Computed values

Task: estimate the rev-vdW-DF2 with HSE06 band edges result for an In-for-Zn substitution (In_Zn) in zinc blende ZnSe (chemical potentials referenced to the elemental phases) (remark: not checked against measurements).
Answer: formation energy (E_F = E_g/2) 0.59 eV and equilibrium charge state for a mid-gap Fermi level 1 e